Compound; Symmetry; Method; Absorption cross section per unit volume of a small sphere in water from 400 to 700 nm [μm²/μm³]; Absorption cross section per unit volume of a small sphere in water from 700 to 1350 nm [μm²/μm³]
InGaS2; I4/mcm, no. 140; r²SCAN; 8.6; 4.0